Simulation summary

* trigonal Fe₂Ni (P-3m1), +1.5% biaxial strain in the (10-10) plane: PBEsol density of states N(E) averaged over approximately EF ± 0.2 eV 1.274 states/eV per atom, ⟨vF⟩ 2.585 10⁵ m/s, spin polarization near the Fermi level -58.65 %, largest atomic spin magnetic moment 2.468 μB, E_strained − E_unstrained 4.418 meV per atom, avg. in-plane stress (+ = tension) 4.395 GPa
* hexagonal ScV₂N₂Br (P-6m2), +4.5% uniaxial strain along [1-100]: WC density of states N(E) averaged over approximately EF ± 0.2 eV 0.759 states/eV per atom
* hexagonal VMoN₂ (P-6m2): PBE density of states N(E) averaged over approximately EF ± 0.2 eV 0.393 states/eV per atom, ⟨vF⟩ 3.761 10⁵ m/s
* MnP-type nickel monosilicide, +0.5% uniaxial strain along [010]: PBE density of states N(E) averaged over approximately EF ± 0.2 eV 0.246 states/eV per atom
* tetragonal ordered Ta₀.₅Nb₀.₅Ir (P4/mmm), +0.8% biaxial strain in the (001) plane: PBE density of states N(E) averaged over approximately EF ± 0.2 eV 0.783 states/eV per atom
* cubic Laves phase SrPd₂: LDA density of states N(E) averaged over approximately EF ± 0.2 eV 0.493 states/eV per atom
* orthorhombic ordered Ta₀.₅Nb₀.₅P (Pmm2), +1.6% uniaxial strain along [010], other dimensions held: PBE density of states N(E) averaged over approximately EF ± 0.2 eV 0.173 states/eV per atom, E_strained − E_unstrained 4.920 meV per atom, uniaxial stress (+ tensile, − compressive) 6.208 GPa
* Rh4SnAs (R-3m): LDA density of states N(E) averaged over approximately EF ± 0.2 eV 0.569 states/eV per atom
* cubic Cr₆AlSi (Pm-3): PBE density of states N(E) averaged over approximately EF ± 0.2 eV 0.733 states/eV per atom
* RuCoAl2 (P4/mmm), on the lattice of RuRhAl2: WC density of states N(E) averaged over approximately EF ± 0.2 eV 0.621 states/eV per atom, ⟨vF⟩ 3.944 10⁵ m/s, largest atomic spin magnetic moment 0.000 μB
* hR3-calcium disilicide, +2.4% biaxial strain in the (0001) plane, other dimensions held: PBEsol density of states N(E) averaged over approximately EF ± 0.2 eV 0.254 states/eV per atom, ⟨vF⟩ 4.182 10⁵ m/s, E_strained − E_unstrained 12.96 meV per atom, avg. in-plane stress (+ = tension) 3.757 GPa
* cubic AgZn (Fd-3m), on the lattice of AgCd: LDA density of states N(E) averaged over approximately EF ± 0.2 eV 0.271 states/eV per atom, ⟨vF⟩ 13.34 10⁵ m/s